First-principles data

PBE0-D3(BJ)/SMD//B3LYP-D4 with 12 explicit outer waters gives the aqueous equilibrium [TeO(OH)5]⁻ + C6H6O2 ⇌ [TeO(C6H4O2)(OH)3]⁻ + 2 H2O (ligand, in any protonation state: catecholate) (remark: not checked against measurements, and ωB97M-V/SMD's mean absolute error on binding constants is 1.8 log units) a base-10 logarithm of the equilibrium constant at 25 °C of 5.0.